| formula | system | theory | remark | magnitude of the strongest oppositely oriented atomic moment, PAW-sphere integration [μ_B] | max. local moment magnitude (PAW sphere) [μ_B] |
|---|---|---|---|---|---|
| one H₂S molecule on unsupported graphene containing a single-hexagon pore of six vacant sites | dissociative chemisorption state | HSE06-D3(BJ) on r2SCAN+rVV10 geometries | one such state, which may not be the lowest | 0.55 | 0.55 |